[r²SCAN] Al2Ga2ScN5 [R3m], under biaxial strain of -0.5% in the (0001) plane: frequency of the lowest Γ-point optical mode (negative values denote imaginary frequencies) = 62.70 cm⁻¹